Within r2SCAN+rVV10, the (001) NbSi6Ta2 surface (space group C222) (6.6 Å film) is found to have an average DOS within approximately ±0.2 eV of the Fermi level of 0.797 states/eV per atom.

A (101) film of MnFe (about 8 Å thick ({111} on the underlying cubic axes), with Pd for the outermost Mn) was studied in PBE (remark: doubtful: the cells may be in different spin or electronic states, so their differences needn't come from the stated change), where its average DOS within approximately ±0.2 eV of the Fermi level equals 1.126 states/eV per atom.

The (100) surface of CoNi2Si6 (space group Immm) (5.7 Å film) was studied in r2SCAN+rVV10 (remark: doubtful), where its average DOS within approximately ±0.2 eV of the Fermi level equals 0.480 states/eV per atom.

the (11-20) AgCo surface (space group R-3m) (6.8 Å film) was studied in WC, where its average DOS within approximately ±0.2 eV of the Fermi level equals 1.117 states/eV per atom, its DOS spin polarization near EF equals -72.02 % and its max. atomic spin moment ms equals 1.922 μ_B.